First-principles data

formula  space group  case  theory  remark  result
cubic diamond (carbon)  -  substitutional zirconium impurity, zero net charge  DFT (PBEsol)  from a small supercell, whose images affect the defect strongly  smallest eigenvalue of the on-site force-constant matrix of Zr 25.3 eV/Å²; middle eigenvalue of the on-site force-constant matrix of Zr 62.4 eV/Å²; on-site force constant of Zr along the stiffest direction 62.4 eV/Å²
β-gallium oxide  -  gallium-site zirconium, defect with net charge +1 on a six-coordinate (octahedral) Ga site  DFT (r2SCAN)  -  smallest eigenvalue of the on-site force-constant matrix of Zr 18.8 eV/Å²; middle eigenvalue of the on-site force-constant matrix of Zr 24.6 eV/Å²; on-site force constant of Zr along the stiffest direction 29.1 eV/Å²
zinc-blende gallium phosphide  F-43m, #216  gallium-site zirconium, q = +1  DFT (r2SCAN)  -  isotropic on-site force constant of Zr 14.2 eV/Å²
wurtzite gallium nitride  -  gallium-site zirconium, q = +1  DFT (r2SCAN)  -  smallest eigenvalue of the on-site force-constant matrix of Zr 24.1 eV/Å²; middle eigenvalue of the on-site force-constant matrix of Zr 28.4 eV/Å²; on-site force constant of Zr along the stiffest direction 28.4 eV/Å²
3C-silicon carbide  F-43m, #216  carbon-site zirconium, charge-neutral defect, Zr relaxed from the lattice site to an interstitial-like position next to a vacancy  hybrid DFT (HSE06)  from a small supercell, whose images affect the defect strongly  smallest eigenvalue of the on-site force-constant matrix of Zr 15.3 eV/Å²; middle eigenvalue of the on-site force-constant matrix of Zr 33.9 eV/Å²; on-site force constant of Zr along the stiffest direction 33.9 eV/Å²
c-boron nitride  -  boron-site zirconium, q = +1  DFT (PBEsol)  from a small supercell, whose images affect the defect strongly  isotropic on-site force constant of Zr 40.4 eV/Å²
zinc-blende InAs  F-43m  Zr on In's site, charge +1  DFT (r2SCAN)  the host's gap nearly or wholly closes in this functional  isotropic on-site force constant of Zr 11.8 eV/Å²